Calculated properties

HSE06 run on ScHfV2P2 (I4mm) finished: elastic stiffness constant C33 = 350.1 GPa, elastic stiffness constant C44 = 112.2 GPa, Poisson's ratio (Voigt–Reuss–Hill average) = 0.245, polycrystalline longitudinal elastic wave velocity v_l = 6.689 km/s, polycrystalline transverse sound velocity = 3.889 km/s, Debye temperature from elastic constants = 521.5 K